* V_O defect in amorphous In2O3, site-averaged: r2SCAN + transition-state theory (remark: a learned potential made the glass; not checked against measurements) log₁₀ Γ_v (Γ_v in s⁻¹), minimum-barrier vacancy hop, charge +2, T = 100 °C 4.7, log₁₀ Γ_v (Γ_v in s⁻¹), minimum-barrier vacancy hop, charge +2, T = 250 °C 7.0, log₁₀ Γ_v (Γ_v in s⁻¹), minimum-barrier vacancy hop, charge +2, T = 400 °C 8.2
* reaction of the HF2⁻ anion with Si(GeH3)(OH)2–GeH3 (model compound for SiGe) that cleaves the Si–Ge linkage in water, explicit solvation by 3 further H2O, 1 mol dm⁻³ etchant, by an associative mechanism: ωB97M-V/C-PCM//B3LYP-D4 (remark: this method missed its lab check; ωB97M-V's barriers for Ge and SiGe are far above those from measured etch rates) activation free energy at 25 °C (largest rise from the reactants or any earlier minimum) 50.4 kJ mol⁻¹, log10 k (Eyring, per bond, k in s⁻¹, 25 °C, 1 M etchant) 4.0